First-principles data

formula	space group	system	theory	remark	result	expt.
Cd3HgSeS3	Ima2	-	Stillinger-Weber (force field)	-	transverse acoustic velocity v_T in polycrystalline form 2.435 km/s; elastic Debye temperature θ_D 273.4 K	-
Ta2MnPd9 intermetallic	No. 123	-	r2SCAN meta-GGA	-	mass density 12.56 g/cc; nearest-neighbor distance averaged over all atoms 2.716 Å; unit-cell edge length a 3.924 Å; lattice parameter c 11.80 Å; average distance from the Ta site to its 12 nearest neighbors 2.766 Å	-
ZnPtSn intermetallic	No. 216	-	DFT (PBEsol)	without LO-TO splitting	ω_max(Γ) 164 cm-1	-
CoCu2Al2 intermetallic	No. 139	-	EAM (force field)	-	compression modulus 94 GPa	-
UMo2	Cmcm	-	DFT (PBEsol)	-	lowest optical-branch frequency at the BZ center (negative for an imaginary mode) 21.60 cm-1	-
Hf2SnSe6	P-31m	-	r2SCAN+D3(BJ)	-	unit-cell edge length a 6.545 Å; lattice parameter c 6.261 Å; mass density 6.788 g/cc; nearest-neighbor distance averaged over all atoms 2.677 Å	-
C10H6N4O4	No. 69	-	HSE03	-	calculated band gap E_g 2.77 eV	-
Ag8CuBi3 intermetallic	No. 156	-	r2SCAN+SOC	doubtful	average DOS within approximately ±0.4 eV of the Fermi level 0.349 states/eV per atom	-
lead zinc tin telluride (Pb2ZnSnTe4)	No. 10	-	r2SCAN meta-GGA	-	mass density 7.375 g/cc; nearest-neighbor distance averaged over all atoms 3.067 Å; unit-cell edge length a 7.665 Å; cell length b 4.439 Å; lattice parameter c 7.768 Å; angle between the a and c axes of the conventional cell 109.2 degrees	-
Cd2GeS4	No. 121	-	DFT (PBEsol)	without LO-TO splitting	ω_max(Γ) 393 cm-1	-
CFN	I4mm	-	r2SCAN+D3(BJ)	without LO-TO splitting	ω_max(Γ) 2359 cm-1	-
CsGeTaS5	No. 2	(001)-plane biaxial strain: +2.4%	r2SCAN meta-GGA	doubtful	hole eff. mass (directional harmonic avg.) 2.871 m_e	-
Mo2FePt9	P4/mmm	-	DFT (PBEsol)	doubtful	lowest optical-branch frequency at the BZ center (negative for an imaginary mode) 66.34 cm-1	-
K2MgCl2I2	I4/mmm	-	r2SCAN meta-GGA	-	average volume per atom 32.0 Å³/atom	-
Mn2Mo3Pt2Ni3 intermetallic	No. 123	cell parameters taken from Mn2Fe3Pt2Ni3	DFT (PBEsol)	-	total magnetic moment per atom 0.66 Bohr magnetons per atom	-
rhombohedral MoS2	-	shear strain of +3% between the [1-100] and [0001] directions	v2-sregTM	doubtful	conduction-band effective mass 0.65 m_e	MoS2 (P63/mmc): electron mass = 0.85 m_e (approximate, electron-doped surface layer, density of order 1e13 cm-2, ARPES)
half-Heusler PtTiGe	No. 216	(110)-plane biaxial strain: +2.4%	WC	-	calculated band gap E_g 0.65 eV	-
Sr2Mg5Si3	P4mm	-	PET-MAD-S 1.6 (machine-learned potential)	without LO-TO splitting	ω_max(Γ) 371 cm-1	-
PtAl	P63/mmc	-	PET-OMat-S (machine-learned potential)	-	Hill shear modulus 27.57 GPa; VRH Young's modulus 77.85 GPa; elastic constant C11 152.8 GPa; elastic constant C12 148.8 GPa; elastic constant C13 99.01 GPa; elastic constant C33 367.2 GPa	-
ZrSc2Pt3In3 intermetallic	No. 38	-	DFT (PBEsol)	-	average DOS within approximately ±0.2 eV of the Fermi level 0.554 states/eV per atom	-
UPtSn intermetallic	No. 189	+0.5% [1-100] uniaxial strain	HISS	-	total magnetic moment per atom 1.04 Bohr magnetons per atom	-
rubidium lithium rhodium fluoride (Rb2LiRhF6)	No. 225	-	BLYP	-	calculated band gap E_g 1.99 eV	-
β-Ge3N4	P63/m	-	MS0	doubtful	hole eff. mass (directional harmonic avg.) 5.429 m_e	-
FeMnRb2C6N6	No. 225	-	vdW-DF-cx	-	maximum local spin moment 4.406 μB	-
cesium potassium silver antimonide (Cs3K2AgSb2)	No. 166	(10-10) in-plane biaxial strain of -3.6%, no out-of-plane cell relaxation	DFT (PBEsol)	-	conduction-band effective mass 0.61 m_e	-
strontium iron rhodium arsenide (SrFeRhAs2)	No. 5	-	vdW-DF-cx	-	average DOS within approximately ±0.4 eV of the Fermi level 0.534 states/eV per atom	-
AlAgSTe	No. 9	ordered P1 structure with 67% unlike-atom pairs	r2SCAN meta-GGA	-	mass density 4.785 g/cc; nearest-neighbor distance averaged over all atoms 2.432 Å	-
Sc6AlSn intermetallic	No. 123	shear strain of +3% between the [001] and [100] directions	MACE-MPA-0 (machine-learned potential)	-	E_strained − E_unstrained 3.240 meV per atom; shear stress τ 1.530 GPa	-
AgH2OCl	Pmma	+2% biaxial strain in the (001) plane	DD-r2SCANH	-	optical absorption threshold at 10 per micron 6.411 eV; reflectivity at 589 nm 6.645 %; index of refraction at 589 nm 1.695; absorption index k at 589 nm 0.000; index of refraction at 193 nm 2.098; absorption index k at 193 nm 0.154	-
Ge3Si2C	No. 156	-	rSCAN	-	average DOS within approximately ±0.4 eV of the Fermi level 0.109 states/eV per atom	-
PdGeO3	No. 12	-	MVS	-	hole eff. mass (directional harmonic avg.) 2.973 m_e; median energy of optical transitions 6.167 eV	-
yttrium manganese iron germanide (Y2MnFe3Ge4)	No. 21	-	vdW-DF2	-	total magnetic moment per atom 0.44 Bohr magnetons per atom	-